Compound & Space group & System & Theory & Remark & Surface energy per unit area [J/m^2] \\
\hline
BaHfSe$_{3}$ & #63 & (0 0 1) surface plane, film 7.8 angstroms in thickness & HISS & doubtful: it includes the strain energy of another functional's geometry & 0.44 \\